According to r²SCAN, the (010) surface of NbAsO₄ in Pnna (remark: may be polar) has a specific surface energy of 1.06 J/m^2.

According to r²SCAN, the (110) surface of LaHo₂Si₄ in Immm has a specific surface energy of 1.11 J/m^2.

According to r²SCAN, the (102) surface of Ca2In in Pnma (remark: perhaps lowered by a distortion) has a specific surface energy of 0.69 J/m^2.

At the r²SCAN+rVV10 level, the (0001) surface of RbYTe2 in P63/mmc shows a specific surface energy of 0.50 J/m^2.

At the r²SCAN+rVV10 level, the (011̄1) surface of Co₂Ga₂Ge in P3̄m1 (spin-paired calculation) shows a specific surface energy of 1.66 J/m^2.

At the r²SCAN level, the (011) surface of MgPt₂Ga₂ in Pmmn shows a specific surface energy of 1.02 J/m^2.

At the r²SCAN level, the (013) surface of La₃Pt₄Zn₇ in Immm (remark: perhaps lowered by a distortion) shows a specific surface energy of 1.07 J/m^2.

According to r²SCAN, the (110) surface of argentic oxide in P2₁/c (remark: may be polar) has a specific surface energy of 0.88 J/m^2.

According to r²SCAN, the (10-11) surface of Ta2Be3 in P-3m1 has a specific surface energy of 2.75 J/m^2.

According to r²SCAN, the (100) surface of Cu₃Te₂ in P4mm has a specific surface energy of 0.27 J/m^2.

At the r²SCAN level, the (101) surface of YFe6Ga6 in Immm shows a specific surface energy of 1.65 J/m^2.

According to r²SCAN+rVV10, the (114) surface of CoCd3In8Sn4As16 in I-4m2 has a specific surface energy of 0.73 J/m^2.

According to r²SCAN+rVV10, the (111) surface of Ag₂PbHgTe₃S in Cm has a specific surface energy of 0.34 J/m^2.

At the r²SCAN level, the (201̄) surface of RhSn₇W₈O₃₂ in C2 shows a specific surface energy of 0.49 J/m^2.

According to r²SCAN, the (331) surface of ordered Ba₀.₁₂₅Ca₀.₈₇₅F₂ in Fm3̄m has a specific surface energy of 0.57 J/m^2.

At the r²SCAN level, the (01-15) surface of Nb4Ru in R-3m shows a specific surface energy of 2.50 J/m^2.

At the r²SCAN level, the (021) surface of AuSn₇Ge₁₆O₄₈ in C2 shows a specific surface energy of 0.90 J/m^2.

According to r²SCAN+rVV10, the (21-31) surface of LiGa5 in P6/mmm has a specific surface energy of 0.20 J/m^2.

At the r²SCAN level, the (101) surface of AuBe₈Ge₇As₁₆ in I4̄ shows a specific surface energy of 0.90 J/m^2.

According to r²SCAN, the (100) surface of Zr2Be2In in P4/mbm has a specific surface energy of 2.12 J/m^2.

According to r²SCAN, the (100) surface of La3GaC in Pm-3m has a specific surface energy of 0.68 J/m^2.

According to r²SCAN, the (01-12) surface of YMgCu10 in R3m has a specific surface energy of 1.43 J/m^2.

According to r²SCAN, the (100) surface of CaPtSi₃ in I4mm has a specific surface energy of 0.99 J/m^2.

According to r²SCAN, the (13-1) surface of W3I7 in C2/c (remark: may be polar) has a specific surface energy of 0.08 J/m^2.

At the r²SCAN level, the (211) surface of CuZn₇Sn₈As₁₆ in I4̄ shows a specific surface energy of 0.78 J/m^2.

At the r²SCAN level, the (211) surface of Sc₆Pd₇Al₁₆ in Fm3̄m shows a specific surface energy of 1.55 J/m^2.

At the r²SCAN+rVV10 level, the (011) surface of MgPtIn in Pnma shows a specific surface energy of 1.35 J/m^2.

At the r²SCAN level, the (10-13) surface of AlTi2V2N3 in P63/mmc shows a specific surface energy of 2.17 J/m^2.

At the r²SCAN level, the (203̄) surface of Pd₅Si in C2/m (remark: perhaps lowered by a distortion) shows a specific surface energy of 1.56 J/m^2.

At the r²SCAN level, the (001) surface of RuRh₂ in I4/mmm shows a specific surface energy of 2.50 J/m^2.

According to r²SCAN, the (115) surface of Pd₁₅InBi₄ in P4/mmm has a specific surface energy of 0.95 J/m^2.

At the r²SCAN level, the (101) surface of KNaGdNbO₅ in P4/nmm shows a specific surface energy of 0.62 J/m^2.